Within r2SCAN, the (11-20) surface of Pt3AuPb4 (P-3m1) is found to have a workfunction of 4.27 eV.
Within r²SCAN+U, BaSrCoUO6 (P4_2/n) is found to have an OH adsorption free energy of 0.31 eV, an overpotential for water oxidation to O₂ of 0.42 V, a ΔG(OH* → O*) of 1.52 eV and an unsigned offset of the step free energy ΔG(OH → O) from 1.6 eV of 0.08 eV.
LiCaAlP2 (P2/m) was studied in r2SCAN, where its shear modulus of elasticity equals 49 GPa and its Young's modulus E equals 117 GPa.
KLa8AlTi3Ta8O40 (P-1) was studied in r2SCAN, where its atomic volume equals 15.3 A^3/atom.
Within r2SCAN, the (0001) surface of TiW4C5 (P63/mmc) is found to have a surface formation energy of 4.25 J/m^2.
The (101) surface of Ca5Al6V4O24 (I4_122) was studied in r2SCAN (remark: may be polar), where its surface formation energy equals 1.21 J/m^2.
Ti2V2WCd3 (P4/mmm) was studied in r2SCAN, where its formation enthalpy equals -0.02 eV per atom.
Within DD-RSH-CAM with spin-orbit coupling, V2WO8 (P-3m1) is found to have a computed smallest vertical gap relative to the band gap Eg, both from DD-RSH-CAM of 0.05 eV.
Gd16Si7O36(AsO4) (P1) was studied in HSE06, where its computed electronic band gap Eg with SOC included equals 2.26 eV.
AcZrO2N (Pnma) was studied in r2SCAN, where its atomic volume equals 14.7 A^3/atom.
Within PBEsol, CsSr3Pd8Ge2As6 (P4/mmm) is found to have a formation enthalpy of -0.69 eV per atom.
Within r2SCAN, LuY2PtC (C2/m) is found to have a crystal density of 8.79 g cm⁻³, a cohesion energy of 5.94 eV per atom and a total DOS at the Fermi energy of 0.515 per eV per atom.
Within r2SCAN, K15NaZn8Ge8O31(O2) (P1) is found to have a magnetization M of 0.00 Bohr magnetons per atom.
B1 CaPo was studied in HSE06, where its computed band gap Eg equals 2.12 eV.
Within r²SCAN+rVV10, IrSnAs (Pmn2_1) is found to have a magnetization M of 0.00 Bohr magnetons per atom.
Ca3MgTe4 (I4/mmm) was studied in r²SCAN+rVV10, where its crystal density equals 4.44 g cm⁻³ and its cohesion energy equals 3.97 eV per atom.
barium oxyapatite (Ba10O(PO4)6) was studied in r2SCAN, where its atomic volume equals 17.1 A^3/atom.
Within r²SCAN+rVV10, SrRuSi (P4/nmm) is found to have a shear modulus of elasticity of 28 GPa and a Young's modulus E of 67 GPa.
Ba6Zn2MnHfMo2O18 (Immm) was studied in r²SCAN+U, where its max. atomic moment equals 2.66 Bohr magnetons, its spontaneous magnetization equals 0.00 T and its energetic preference for ferromagnetism over the lowest-lying alternative ordering equals -3 meV per magnetic atom.
Within HSE06, LiHf2N3 (C2/m) is found to have a computed Eg^dir of 1.92 eV and a computed electronic band gap Eg with SOC included of 1.50 eV.
Within r2SCAN, Ag10Tc(PO4)4F (I-4) is found to have an atomic volume of 13.8 A^3/atom.
Within r²SCAN+rVV10, Rb5Ce2GdS8 (Cm) is found to have a crystal density of 3.96 g cm⁻³, a formation energy ΔEcp relative to the most competing phases of 15 meV atom⁻¹ and a cohesion energy of 4.49 eV per atom.
Mg4NbV3F16 (Immm) was studied in r²SCAN+U, where its magnetization M equals 0.00 Bohr magnetons per atom.
OsC3O3F2 (P3_1) was studied in r2SCAN, where its atomic volume equals 20.1 A^3/atom.